Calculated properties

Formula, Space group, Theory, Result
CaMn2P2, P-3m1, r2SCAN, conduction-band density of states effective mass 3.16 mₑ; minimum directional electron effective mass 0.87 mₑ; effective electron mass m_n* in the direction of largest mass 1.12 mₑ; CB to CB+1 separation ΔE at the CBM k-point 1.12 eV; DOS effective mass m_d* for holes 0.91 mₑ; smallest principal effective mass of holes 0.37 mₑ
Zn₂InTe₂Cl₃, "C2, monoclinic", r2SCAN, "computed smallest direct band-gap energy E_g,dir 2.72 eV"